AgLaTe2 (space group R-3m) by PBEsol -> average high-frequency dielectric constant 12.26, direction-averaged n(0) 3.501